Simulation summary

ditantalum silicide (I4/mcm) was studied in MS-B86bl, where its density of states N(E) averaged over approximately E$_F$ ± 0.4 eV equals 0.577 states/eV per atom.